At the r²SCAN + transition-state theory level, V_O–2H complex in low-density a-InGaZnO$_4$ (5.53 g/cm³) (site-averaged) (remark: a learned potential made the glass; not checked against measurements) shows an order of magnitude (log10) of the per-second rate of the lowest-barrier H hop among the metals at 100 °C, charge state 0 of 1.0.